Computed values

With PBEsol, we obtain for Sn3Cu6AgNi2 (space group Imm2, #44) (at a pressure of 10 GPa) a density of states N(E) averaged over approximately EF ± 0.4 eV of 0.368 states/eV per atom.
Calculations on PbSnIn2Au8Sb4 (space group Cmmm, #65) (shear strain of +4.5% between the [100] and [010] directions) with r²SCAN+SOC yield a density of states N(E) averaged over approximately EF ± 0.4 eV of 0.410 states/eV per atom.